Within the study of adsorption in HSE06+D4 (starting from r2SCAN's structures), the (101) facet of monoclinic ordered Mg₀.₈Zn₀.₂O (C2/m, No. 12) (remark: at this coverage) is found to have a H adsorption energy (HSE06+D4) of 1.481 eV.
Within the study of adsorption in HSE06+D4 (starting from r2SCAN's structures), the (110) facet of zinc-blende Ge₀.₅Si₀.₅ is found to have a H adsorption energy (HSE06+D4) of -0.42 eV.
The (010) surface of CsSCN (Pnma) was studied in the study of adsorption in HSE06+D4 (starting from r2SCAN's structures), where its H adsorption energy (HSE06+D4) equals 1.45 eV.
Within the study of adsorption in HSE06+D4 (starting from r2SCAN's structures), the (10-10) facet of hexagonal BGe₃Nb₅ (P6₃/mcm, No. 193) is found to have a H adsorption energy (HSE06+D4) of -1.14 eV, a N adsorption energy (HSE06+D4) of -1.49 eV and a HSE06-D4 adsorption energy of H relative to that of N of 0.35 eV.
Within the study of adsorption in HSE06+D4 (starting from r2SCAN's structures), the (110) facet of tetragonal Cu₃Pd₂ (P4/mmm, No. 123) is found to have a H adsorption energy (HSE06+D4) of -0.68 eV, a ΔE_ads(CO) at the HSE06-D4 level of -1.86 eV and a HSE06+D4 adsorption energy difference ΔE_H* − ΔE_CO* of 1.18 eV.
Within the study of adsorption in HSE06+D4 (starting from r2SCAN's structures), the (112) facet of tetragonal AlHfRh₂ (I4/mmm, No. 139) is found to have a H adsorption energy (HSE06+D4) of -0.77 eV, a S adsorption energy (HSE06+D4) of -2.32 eV and a HSE06-D4 adsorption energy of H relative to that of S of 1.55 eV.
Within the study of adsorption in HSE06+D4 (starting from r2SCAN's structures), the (112) surface of Ca2AgAu2 (Immm) is found to have a H adsorption energy (HSE06+D4) of -0.25 eV, a Cl adsorption energy (HSE06+D4) of -2.52 eV and a HSE06-D4 adsorption energy of H relative to that of Cl of 2.27 eV.
Within the study of adsorption in HSE06+D4 (starting from r2SCAN's structures), the (001) surface of CaPdCu (Imma) is found to have a H adsorption energy (HSE06+D4) of -0.86 eV, a ΔE_ads(CO) at the HSE06-D4 level of -1.71 eV and a HSE06+D4 adsorption energy difference ΔE_H* − ΔE_CO* of 0.85 eV.
The (110) facet of orthorhombic ordered In₀.₅Ga₀.₅N (Pmc2₁, No. 26) was studied in the study of adsorption in HSE06+D4 (starting from r2SCAN's structures), where its H adsorption energy (HSE06+D4) equals -1.32 eV.
The (0001) facet of hexagonal In₂Pt₃ (P6₃/mmc, No. 194) was studied in the study of adsorption in HSE06+D4 (starting from r2SCAN's structures), where its H adsorption energy (HSE06+D4) equals -0.75 eV, its ΔE_ads(CO) at the HSE06-D4 level equals -1.35 eV and its HSE06+D4 adsorption energy difference ΔE_H* − ΔE_CO* equals 0.60 eV.
Within the study of adsorption in HSE06+D4 (starting from r2SCAN's structures), the (11-20) facet of rhombohedral Al₂Cd₂O₅ (R3m, No. 160) (remark: at this coverage) is found to have a H adsorption energy (HSE06+D4) of -0.849 eV.
Within the study of adsorption in HSE06+D4 (starting from r2SCAN's structures), the (107) surface of Th3Cu4P4O2 (I4/mmm) is found to have a H adsorption energy (HSE06+D4) of -0.56 eV.
The (201) surface of Rh5Ga2As (Pbam) was studied in the study of adsorption in HSE06+D4 (starting from r2SCAN's structures), where its H adsorption energy (HSE06+D4) equals -0.91 eV, its ΔE_ads(CO) at the HSE06-D4 level equals -2.32 eV and its HSE06+D4 adsorption energy difference ΔE_H* − ΔE_CO* equals 1.41 eV.
Within the study of adsorption in HSE06+D4 (starting from r2SCAN's structures), the (001) facet of triclinic BiO₁₁Sr₂V₃ (P-1, No. 2) is found to have a H adsorption energy (HSE06+D4) of -0.25 eV.
The (001) facet of tetragonal BiNi₂Sr₅ (I4/mcm, No. 140) was studied in the study of adsorption in HSE06+D4 (starting from r2SCAN's structures), where its H adsorption energy (HSE06+D4) equals -0.80 eV, its ΔE_ads(CO) at the HSE06-D4 level equals -2.07 eV and its HSE06+D4 adsorption energy difference ΔE_H* − ΔE_CO* equals 1.27 eV.
Within the study of adsorption in HSE06+D4 (starting from r2SCAN+rVV10's structures), the (100) facet of orthorhombic Li₂SnTe₄Tl₂ (Fmm2, No. 42) is found to have a H adsorption energy (HSE06+D4) of 1.15 eV.
The (110) facet of half-Heusler MgNiSb was studied in the study of adsorption in HSE06+D4 (starting from r2SCAN's structures), where its H adsorption energy (HSE06+D4) equals -0.55 eV.
The (001) facet of orthorhombic CaInZn₂ (Pmma, No. 51) was studied in the study of adsorption in HSE06+D4 (starting from r2SCAN's structures), where its H adsorption energy (HSE06+D4) equals -0.26 eV, its ΔE_ads(CO) at the HSE06-D4 level equals -0.49 eV and its HSE06+D4 adsorption energy difference ΔE_H* − ΔE_CO* equals 0.23 eV.
Within the study of adsorption in HSE06+D4 (starting from r2SCAN's structures), the (110) facet of tetragonal Hf₅Te₄ (I4/m, No. 87) is found to have a H adsorption energy (HSE06+D4) of -0.48 eV.
The (010) facet of orthorhombic ordered Sb₂Te₁.₅S₁.₅ (Pmc2₁, No. 26) was studied in the study of adsorption in HSE06+D4 (starting from r2SCAN+rVV10's structures), where its H adsorption energy (HSE06+D4) equals 0.36 eV.
The (11-21) surface of AcIr3Ga2 (P6/mmm) was studied in the study of adsorption in HSE06+D4 (starting from r2SCAN's structures), where its H adsorption energy (HSE06+D4) equals -1.02 eV.
Within the study of adsorption in HSE06+D4 (starting from r2SCAN+rVV10's structures), the (101) facet of orthorhombic copper germanium telluride (Cu₂GeTe₃) (Imm2, No. 44) (remark: on one of two sides that nearly tie) is found to have a H adsorption energy (HSE06+D4) of -0.28 eV.
The (10-2) facet of monoclinic As₃GeNa₅ (P2₁/c, No. 14) was studied in the study of adsorption in HSE06+D4 (starting from r2SCAN's structures) (remark: at this coverage), where its H adsorption energy (HSE06+D4) equals 0.68 eV and its HSE06-D4 adsorption energy of H relative to that of S equals 1.69 eV.
Within the study of adsorption in HSE06+D4 (starting from r2SCAN's structures), the (111) facet of tetragonal CuPt₂Ti (P4/mmm, No. 123) is found to have a H adsorption energy (HSE06+D4) of -0.67 eV, a ΔE_ads(CO) at the HSE06-D4 level of -1.44 eV and a HSE06+D4 adsorption energy difference ΔE_H* − ΔE_CO* of 0.77 eV.
Within the study of adsorption in HSE06+D4 (starting from r2SCAN+rVV10's structures), the (010) surface of Ag2HgGeSeS3 (Cm) (remark: at this coverage) is found to have a H adsorption energy (HSE06+D4) of 0.77 eV.
Within the study of adsorption in HSE06+D4 (starting from r2SCAN's structures), the (0001) facet of klockmannite cupric selenide is found to have a H adsorption energy (HSE06+D4) of 0.55 eV.
The (10-1) facet of monoclinic Hf₆N₅ (C2/m, No. 12) was studied in the study of adsorption in HSE06+D4 (starting from r2SCAN's structures), where its H adsorption energy (HSE06+D4) equals -0.51 eV, its N adsorption energy (HSE06+D4) equals -3.73 eV and its HSE06-D4 adsorption energy of H relative to that of N equals 3.22 eV.
Within the study of adsorption in HSE06+D4 (starting from r2SCAN's structures), the (100) surface of Cs2TiO(P2O7) (Pnma) is found to have a H adsorption energy (HSE06+D4) of 0.26 eV.
The (001) facet of monoclinic O₆Sn₃W (C2/c, No. 15) was studied in the study of adsorption in HSE06+D4 (starting from r2SCAN's structures), where its H adsorption energy (HSE06+D4) equals 0.70 eV.
Within the study of adsorption in HSE06+D4 (starting from r2SCAN's structures), the (10-12) facet of trigonal P₂Pr₃Se (P-3m1, No. 164) is found to have a H adsorption energy (HSE06+D4) of 0.46 eV.
The (110) facet of B2 CuSc (Pm-3m, No. 221) was studied in the study of adsorption in HSE06+D4 (starting from r2SCAN's structures), where its H adsorption energy (HSE06+D4) equals -1.02 eV, its N adsorption energy (HSE06+D4) equals -2.43 eV and its HSE06-D4 adsorption energy of H relative to that of N equals 1.41 eV.
Within the study of adsorption in HSE06+D4 (starting from r2SCAN's structures), the (110) surface of Sc2MoO6 (P42/mnm) is found to have a H adsorption energy (HSE06+D4) of -0.57 eV.